Simulation summary

monoclinic Au3Ag2 (C2/m), +2.4% isotropic strain within the (001) plane / GGA-PBEsol (remark: doubtful) / energy relative to the unstrained cell: 6.787 meV/atom
rhombohedral BiAlO3 (R3c), +0.8% isotropic strain within the (11-20) plane / r²SCAN / energy relative to the unstrained cell: 1.192 meV/atom / mean in-plane stress, positive in tension: 2.118 GPa
monoclinic ZnTeO4 (P2/c), +3.6% isotropic strain within the (010) plane / MACE-MPA-0 (machine-learned potential) / energy relative to the unstrained cell: 20.50 meV/atom / mean in-plane stress, positive in tension: 7.463 GPa
MgAl2O4 spinel (Fd-3m), +2% uniaxial strain along [110], other dimensions held / LDA / energy relative to the unstrained cell: 3.918 meV/atom / uniaxial stress, positive in tension: 7.108 GPa
2H-WS2 (P63/mmc), +3% uniaxial strain along [11-20], other dimensions held / PET-OMAD-S+D3(BJ) (machine-learned potential) / energy relative to the unstrained cell: 11.63 meV/atom / uniaxial stress, positive in tension: 7.336 GPa
Cu3Sn (P63/mmc), +3% biaxial strain in the (11-20) plane / PET-MAD-S 1.6 (machine-learned potential) / energy relative to the unstrained cell: 11.04 meV/atom / mean in-plane stress, positive in tension: 4.064 GPa
tetragonal In2GaAl2P5 (I-4m2), +2.25% [110]/[001] shear strain / GGA-PBEsol / energy relative to the unstrained cell: 1.838 meV/atom / shear stress: 1.177 GPa
rhombohedral Ga5PAsSb3 (R3m), uniaxially strained by +0.5% along [11-20] / r²SCAN / energy relative to the unstrained cell: 0.142 meV/atom / uniaxial stress, positive in tension: 0.388 GPa
monoclinic SnGeSTe (Pm), -1% isotropic strain within the (100) plane / GGA-PBEsol / energy relative to the unstrained cell: 1.226 meV/atom / mean in-plane stress, positive in tension: -0.752 GPa
orthorhombic GeSi2 (Imma), -2% isotropic strain within the (001) plane / GGA-PBEsol / energy relative to the unstrained cell: 8.534 meV/atom / mean in-plane stress, positive in tension: -3.360 GPa
InMnGaF6 (P312), +1.5% biaxial strain in the (0001) plane / PET-OMat-S (machine-learned potential) / energy relative to the unstrained cell: 2.099 meV/atom / mean in-plane stress, positive in tension: 1.310 GPa
SrPb2O2I2 (C2/m), +2% biaxial strain in the (001) plane / r2SCAN+rVV10 / energy relative to the unstrained cell: 4.413 meV/atom / mean in-plane stress, positive in tension: 1.252 GPa
trigonal CsCdTlCl6 (P312), -0.75% isotropic strain within the (0001) plane / MACE-MPA-0 (machine-learned potential) / energy relative to the unstrained cell: 0.406 meV/atom / mean in-plane stress, positive in tension: -0.233 GPa
orthorhombic Zn3Se2Te (Imm2), +1.5% isotropic strain within the (001) plane / r²SCAN / energy relative to the unstrained cell: 2.552 meV/atom / mean in-plane stress, positive in tension: 1.090 GPa
rhombohedral KNaPb2Br6 (R3), uniaxially strained by +0.8% along [1-100] / r²SCAN / energy relative to the unstrained cell: 0.089 meV/atom / uniaxial stress, positive in tension: 0.100 GPa
hexagonal diamond Si (P63/mmc), +3% biaxial strain in the (10-10) plane / PET-OMAD-S (machine-learned potential) / energy relative to the unstrained cell: 20.04 meV/atom / mean in-plane stress, positive in tension: 5.228 GPa